Calculations on Pd on Si's site in diamond cubic Si (Fd-3m) (charge +1, spin 1/2, about C3v symmetry, nucleus: Si with 4 Si at 2.34 to 2.37 Å, 6.1 Å from the atom with the most spin, mean of 3 alike) with DD-PBE0 on HSE06 geometries (remark: the isotropic part lacks core polarization) yield a ²⁹Si isotropic hyperfine coupling constant of -16.8 MHz and an anisotropic part b of the silicon-29 hyperfine interaction (where A∥ = a + 2b) of -4.31 MHz.

With r²SCAN, we obtain for a-HfO₂/a-InGaZnO₄ interface with a nearby oxygen vacancy (within non-crystalline InGaZnO₄, 1.0 Å from interface no. 1) (remark: one site in one model; one charge is only metastable; the glass itself may hold the carrier; the same calculation in HSE06 missed its lab check) a +1/0 CTL referenced to the VBM of amorphous InGaZnO₄ of 1.66 eV.